Computed values

- TiNb₃Ru₄ (space group Cmmm), +2% uniaxial strain along [100], other dimensions held: DFT-PBEsol N(E) within ~0.2 eV of E_F 1.051 states/eV per atom